Simulation summary

According to ωB97X-D3(BJ), gaseous YI2⁺ (singlet, cation of: yttrium diiodide) has an yttrium–iodine distance (centre to ligand) of 2.653 Å and an I–Y–I angle of 114 deg.
According to ωB97X-D3(BJ), gaseous YI⁻ (doublet, anion of: yttrium monoiodide) has an Y–I separation of 2.864 Å.